DFT results

Task: estimate the Boltzmann equation in r2SCAN, with Cu's mass set to 10 result for delafossite CuScO2 in R-3m (temperature: 300, mass of: Cu, mass: 10.0).
Answer: mean lattice thermal conductivity at 300 K by the Boltzmann equation in r2SCAN, with one element's mass changed 28.66 W/(m K), lattice thermal conductivity in its best direction at 300 K by the Boltzmann equation in r2SCAN, with one element's mass changed 33.86 W/(m K), lattice thermal conductivity in its worst direction at 300 K by the Boltzmann equation in r2SCAN, with one element's mass changed 26.07 W/(m K), ratio of the best direction's lattice thermal conductivity to the worst's at 300 K by the Boltzmann equation in r2SCAN, with one element's mass changed 1.30, mean lattice thermal conductivity with one isotope of each element at 300 K by the Boltzmann equation in r2SCAN, with one element's mass changed 28.73 W/(m K) and mean width of the phonons, as a share of their frequency, at 300 K by the Boltzmann equation in r2SCAN, with one element's mass changed 1.35 %

Task: estimate the Boltzmann equation in r2SCAN, with As's mass set to 209 result for CsRb4GeAs3 in Pnma (temperature: 300, mass of: As, mass: 209.0).
Answer: mean lattice thermal conductivity at 300 K by the Boltzmann equation in r2SCAN, with one element's mass changed 0.29 W/(m K), lattice thermal conductivity in its best direction at 300 K by the Boltzmann equation in r2SCAN, with one element's mass changed 0.38 W/(m K), lattice thermal conductivity in its worst direction at 300 K by the Boltzmann equation in r2SCAN, with one element's mass changed 0.21 W/(m K), ratio of the best direction's lattice thermal conductivity to the worst's at 300 K by the Boltzmann equation in r2SCAN, with one element's mass changed 1.85, mean lattice thermal conductivity with one isotope of each element at 300 K by the Boltzmann equation in r2SCAN, with one element's mass changed 0.29 W/(m K) and mean width of the phonons, as a share of their frequency, at 300 K by the Boltzmann equation in r2SCAN, with one element's mass changed 4.56 %

Q: What does Boltzmann equation in r2SCAN, with Al's mass set to 9 give for AlSi2ON3 in P21/m (temperature: 300, grain: 20, mass of: Al, mass: 9.0)?
A: The mean lattice thermal conductivity at 300 K by the Boltzmann equation in r2SCAN, with one element's mass changed is 148.28 W/(m K), the lattice thermal conductivity in its best direction at 300 K by the Boltzmann equation in r2SCAN, with one element's mass changed is 252.79 W/(m K), the lattice thermal conductivity in its worst direction at 300 K by the Boltzmann equation in r2SCAN, with one element's mass changed is 92.49 W/(m K), the ratio of the best direction's lattice thermal conductivity to the worst's at 300 K by the Boltzmann equation in r2SCAN, with one element's mass changed is 2.73, the mean lattice thermal conductivity with one isotope of each element at 300 K by the Boltzmann equation in r2SCAN, with one element's mass changed is 152.59 W/(m K) and the mean width of the phonons, as a share of their frequency, at 300 K by the Boltzmann equation in r2SCAN, with one element's mass changed is 0.20 %.

Q: What does Boltzmann equation in r2SCAN, with Be's mass set to 65.4 give for Zn3BeS4 in P-43m (temperature: 300, mass of: Be, mass: 65.4)?
A: The mean lattice thermal conductivity at 300 K by the Boltzmann equation in r2SCAN, with one element's mass changed is 25.11 W/(m K), the lattice thermal conductivity in its best direction at 300 K by the Boltzmann equation in r2SCAN, with one element's mass changed is 25.11 W/(m K), the lattice thermal conductivity in its worst direction at 300 K by the Boltzmann equation in r2SCAN, with one element's mass changed is 25.11 W/(m K), the ratio of the best direction's lattice thermal conductivity to the worst's at 300 K by the Boltzmann equation in r2SCAN, with one element's mass changed is 1.00, the mean lattice thermal conductivity with one isotope of each element at 300 K by the Boltzmann equation in r2SCAN, with one element's mass changed is 26.30 W/(m K) and the mean width of the phonons, as a share of their frequency, at 300 K by the Boltzmann equation in r2SCAN, with one element's mass changed is 1.49 %.

Task: estimate the Boltzmann equation in r2SCAN+rVV10, with Br's mass set to 20 result for Ca2PrAs2Br in P-3m1 (temperature: 300, mass of: Br, mass: 20.0).
Answer: mean lattice thermal conductivity at 300 K by the Boltzmann equation in r2SCAN, with one element's mass changed 3.24 W/(m K), lattice thermal conductivity in its best direction at 300 K by the Boltzmann equation in r2SCAN, with one element's mass changed 4.02 W/(m K), lattice thermal conductivity in its worst direction at 300 K by the Boltzmann equation in r2SCAN, with one element's mass changed 1.70 W/(m K), ratio of the best direction's lattice thermal conductivity to the worst's at 300 K by the Boltzmann equation in r2SCAN, with one element's mass changed 2.37, mean lattice thermal conductivity with one isotope of each element at 300 K by the Boltzmann equation in r2SCAN, with one element's mass changed 3.26 W/(m K) and mean width of the phonons, as a share of their frequency, at 300 K by the Boltzmann equation in r2SCAN, with one element's mass changed 1.62 %

Q: What does Boltzmann equation in r2SCAN, with Be's mass set to 72.6 give for BeGeN2 in Pna21 (temperature: 300, mass of: Be, mass: 72.6)?
A: The mean lattice thermal conductivity at 300 K by the Boltzmann equation in r2SCAN, with one element's mass changed is 55.28 W/(m K), the lattice thermal conductivity in its best direction at 300 K by the Boltzmann equation in r2SCAN, with one element's mass changed is 56.28 W/(m K), the lattice thermal conductivity in its worst direction at 300 K by the Boltzmann equation in r2SCAN, with one element's mass changed is 53.36 W/(m K), the ratio of the best direction's lattice thermal conductivity to the worst's at 300 K by the Boltzmann equation in r2SCAN, with one element's mass changed is 1.05, the mean lattice thermal conductivity with one isotope of each element at 300 K by the Boltzmann equation in r2SCAN, with one element's mass changed is 57.60 W/(m K) and the mean width of the phonons, as a share of their frequency, at 300 K by the Boltzmann equation in r2SCAN, with one element's mass changed is 0.51 %.

Task: estimate the Boltzmann equation in r2SCAN, with Be's mass set to 24.3 result for Be3As2 in P42/nmc (temperature: 300, mass of: Be, mass: 24.3).
Answer: mean lattice thermal conductivity at 300 K by the Boltzmann equation in r2SCAN, with one element's mass changed 7.26 W/(m K), lattice thermal conductivity in its best direction at 300 K by the Boltzmann equation in r2SCAN, with one element's mass changed 8.23 W/(m K), lattice thermal conductivity in its worst direction at 300 K by the Boltzmann equation in r2SCAN, with one element's mass changed 5.32 W/(m K), ratio of the best direction's lattice thermal conductivity to the worst's at 300 K by the Boltzmann equation in r2SCAN, with one element's mass changed 1.55, mean lattice thermal conductivity with one isotope of each element at 300 K by the Boltzmann equation in r2SCAN, with one element's mass changed 7.26 W/(m K) and mean width of the phonons, as a share of their frequency, at 300 K by the Boltzmann equation in r2SCAN, with one element's mass changed 1.54 %

Q: What does Boltzmann equation in r2SCAN, with Se's mass set to 120 give for PtSe in P42/m (temperature: 300, mass of: Se, mass: 120.0)?
A: The mean lattice thermal conductivity at 300 K by the Boltzmann equation in r2SCAN, with one element's mass changed is 14.20 W/(m K), the lattice thermal conductivity in its best direction at 300 K by the Boltzmann equation in r2SCAN, with one element's mass changed is 15.17 W/(m K), the lattice thermal conductivity in its worst direction at 300 K by the Boltzmann equation in r2SCAN, with one element's mass changed is 12.25 W/(m K), the ratio of the best direction's lattice thermal conductivity to the worst's at 300 K by the Boltzmann equation in r2SCAN, with one element's mass changed is 1.24, the mean lattice thermal conductivity with one isotope of each element at 300 K by the Boltzmann equation in r2SCAN, with one element's mass changed is 14.40 W/(m K) and the mean width of the phonons, as a share of their frequency, at 300 K by the Boltzmann equation in r2SCAN, with one element's mass changed is 0.40 %.

Q: What does Boltzmann equation in r2SCAN, with Be's mass set to 35 give for BeAs2 in C2/c (temperature: 300, mass of: Be, mass: 35.0)?
A: The mean lattice thermal conductivity at 300 K by the Boltzmann equation in r2SCAN, with one element's mass changed is 30.25 W/(m K), the lattice thermal conductivity in its best direction at 300 K by the Boltzmann equation in r2SCAN, with one element's mass changed is 32.95 W/(m K), the lattice thermal conductivity in its worst direction at 300 K by the Boltzmann equation in r2SCAN, with one element's mass changed is 27.18 W/(m K), the ratio of the best direction's lattice thermal conductivity to the worst's at 300 K by the Boltzmann equation in r2SCAN, with one element's mass changed is 1.21, the mean lattice thermal conductivity with one isotope of each element at 300 K by the Boltzmann equation in r2SCAN, with one element's mass changed is 30.25 W/(m K) and the mean width of the phonons, as a share of their frequency, at 300 K by the Boltzmann equation in r2SCAN, with one element's mass changed is 0.30 %.

Q: What does Boltzmann equation in r2SCAN, with Co's mass set to 27 give for MgCo2O4 in Fd-3m (temperature: 300, mass of: Co, mass: 27.0)?
A: The mean lattice thermal conductivity at 300 K by the Boltzmann equation in r2SCAN, with one element's mass changed is 60.66 W/(m K), the lattice thermal conductivity in its best direction at 300 K by the Boltzmann equation in r2SCAN, with one element's mass changed is 60.66 W/(m K), the lattice thermal conductivity in its worst direction at 300 K by the Boltzmann equation in r2SCAN, with one element's mass changed is 60.66 W/(m K), the ratio of the best direction's lattice thermal conductivity to the worst's at 300 K by the Boltzmann equation in r2SCAN, with one element's mass changed is 1.00, the mean lattice thermal conductivity with one isotope of each element at 300 K by the Boltzmann equation in r2SCAN, with one element's mass changed is 61.78 W/(m K) and the mean width of the phonons, as a share of their frequency, at 300 K by the Boltzmann equation in r2SCAN, with one element's mass changed is 0.40 %.

Q: What does Boltzmann equation in r2SCAN, with Pt's mass set to 65.4 give for BePt2S3 in I-4m2 (temperature: 300, mass of: Pt, mass: 65.4)?
A: The mean lattice thermal conductivity at 300 K by the Boltzmann equation in r2SCAN, with one element's mass changed is 64.01 W/(m K), the lattice thermal conductivity in its best direction at 300 K by the Boltzmann equation in r2SCAN, with one element's mass changed is 79.28 W/(m K), the lattice thermal conductivity in its worst direction at 300 K by the Boltzmann equation in r2SCAN, with one element's mass changed is 33.48 W/(m K), the ratio of the best direction's lattice thermal conductivity to the worst's at 300 K by the Boltzmann equation in r2SCAN, with one element's mass changed is 2.37, the mean lattice thermal conductivity with one isotope of each element at 300 K by the Boltzmann equation in r2SCAN, with one element's mass changed is 65.13 W/(m K) and the mean width of the phonons, as a share of their frequency, at 300 K by the Boltzmann equation in r2SCAN, with one element's mass changed is 0.29 %.

Q: What does Boltzmann equation in r2SCAN, with Ir's mass set to 103 give for ThIrSb in F-43m (temperature: 300, mass of: Ir, mass: 103.0)?
A: The mean lattice thermal conductivity at 300 K by the Boltzmann equation in r2SCAN, with one element's mass changed is 1.74 W/(m K), the lattice thermal conductivity in its best direction at 300 K by the Boltzmann equation in r2SCAN, with one element's mass changed is 1.74 W/(m K), the lattice thermal conductivity in its worst direction at 300 K by the Boltzmann equation in r2SCAN, with one element's mass changed is 1.74 W/(m K), the ratio of the best direction's lattice thermal conductivity to the worst's at 300 K by the Boltzmann equation in r2SCAN, with one element's mass changed is 1.00, the mean lattice thermal conductivity with one isotope of each element at 300 K by the Boltzmann equation in r2SCAN, with one element's mass changed is 1.74 W/(m K) and the mean width of the phonons, as a share of their frequency, at 300 K by the Boltzmann equation in r2SCAN, with one element's mass changed is 4.44 %.